Computed values

SevenNet-0 (machine-learned potential) run on orthorhombic Pb₂InNbO₆ (space group Amm2, no. 38), +2% (100) biaxial strain finished: energy relative to the unstrained structure = 3.030 meV atom⁻¹, mean biaxial stress (tension positive) = 1.493 GPa
PBEsol run on rhombohedral HfZr₂Ti₂N₅ (space group R3m, no. 160) finished: average DOS within approximately ±0.2 eV of the Fermi level = 0.361 states/eV per atom
PBE run on Mg2Cu3Zn (space group R-3m) (remark: without LO-TO splitting) finished: highest-frequency Γ mode without LO–TO splitting = 313 cm-1
PBE+D3(BJ) run on trigonal W₂S₃Te (space group P3̄m1, no. 164), P3m1 ordering, 5% unlike pairs finished: density = 8.647 g/cm^3, avg. NN distance rNN = 2.465 Å, cell parameter a = 3.232 Å, unit-cell parameter c = 25.12 Å
optB88-vdW run on rhombohedral SnHgSeTe (space group R3m, no. 160) (remark: without LO-TO splitting) finished: highest-frequency Γ mode without LO–TO splitting = 113 cm-1
r2SCAN run on orthorhombic SnFeGe (space group Ima2, no. 46), antiferromagnetic order between adjacent (100) planes (remark: doubtful) finished: average DOS within approximately ±0.4 eV of the Fermi level = 0.799 states/eV per atom
PBE run on trigonal Sn₃Ge₄Si₅ (space group P3m1, no. 156), -0.5% (0001) biaxial strain finished: energy relative to the unstrained structure = 0.598 meV atom⁻¹, mean biaxial stress (tension positive) = -0.733 GPa
vdW-DF-cx run on Cu (space group Fm-3m) finished: C44 = 87.93 GPa; vs measured: C44 = 75.4 GPa (cubic, single crystal, 298 K)
PBEsol run on orthorhombic Ag₁₂Sn₃Sb (space group Pmm2, no. 25), -0.8% [001] uniaxial strain finished: volume per atom = 18.2 A^3/atom
LDA (VWN) run on tetragonal YGaN₂ (space group P4/mmm, no. 123) finished: mean Fermi velocity ⟨vF⟩ = 3.335 10⁵ m/s
PBEsol run on orthorhombic LiCaCu₄ (space group Cmmm, no. 65), under biaxial strain of +1.5% in the (100) plane, other dimensions fixed finished: average DOS within approximately ±0.2 eV of the Fermi level = 0.401 states/eV per atom
HSE06@PBE run on orthorhombic Ga₂SeS (space group Pmn2₁, no. 31) finished: theoretical smallest direct gap = 2.563 eV
PBEsol run on monoclinic Ge₃SiO₈ (space group C2, no. 5), under biaxial strain of +2% in the (001) plane, other dimensions fixed finished: me* = 0.52 mₑ
PBEsol run on rhombohedral ZnCdGaAl₃O₈ (space group R3m, no. 160), +1.5% (0001) biaxial strain finished: me* = 0.29 mₑ
PBE run on trigonal Ti₂NbMoN₄ (space group P3m1, no. 156), +0.5% [11̄00] uniaxial strain finished: average DOS within approximately ±0.2 eV of the Fermi level = 0.651 states/eV per atom, energy relative to the unstrained structure = 0.261 meV atom⁻¹, σ (uniaxial, tension positive) = 1.812 GPa
r²SCAN+rVV10 run on hexagonal MoSeTe (space group P6̄m2, no. 187), +3% [112̄0]/[0001] shear strain finished: energy relative to the unstrained structure = 1.075 meV atom⁻¹, shear stress σs = 0.484 GPa
PBE run on monoclinic LuScTa₂O₈ (space group P2, no. 3), under biaxial strain of -2.25% in the (001) plane, other dimensions fixed finished: energy relative to the unstrained structure = 15.05 meV atom⁻¹, mean biaxial stress (tension positive) = -9.128 GPa
PBEsol run on CdZnO2 (space group P-4m2), -1.2% biaxial strain in the (001) plane finished: out-of-plane strain ε⊥ for the (001) orientation = 1.837 %
MACE-MPA-0+D3(BJ) (machine-learned potential) run on Ba2TiPbO6 (space group P4/mmm) finished: lowest zone-center optical phonon frequency (negative if imaginary) = -311.0 cm-1
PBEsol run on tetragonal Ag₂MnGeSe₄ (space group I4̄2m, no. 121), keeping the Ag₂MnGeTe₄ lattice finished: avg. NN distance rNN = 2.632 Å, mean distance d_avg of the 2 nearest atoms from the Se site = 2.494 Å
PBE run on orthorhombic Co₂GeSi (space group Pmma, no. 51) finished: average DOS within approximately ±0.2 eV of the Fermi level = 1.171 states/eV per atom, spin polarisation of the electronic states near the Fermi level = -68.88 %, maximum spin magnetic moment on a single atom = 0.591 μB
PBEsol run on cubic Laves phase NaAu₂, -1.5% (001) biaxial strain (remark: doubtful: it includes the strain energy of another functional's geometry) finished: energy relative to the unstrained structure = -3.632 meV atom⁻¹
WC run on trigonal W₂Mo (space group P3̄m1, no. 164) finished: theoretical band gap = 0.00 eV
PBE run on ZrTaC2 (space group Pmmm) finished: volume per atom = 12.8 A^3/atom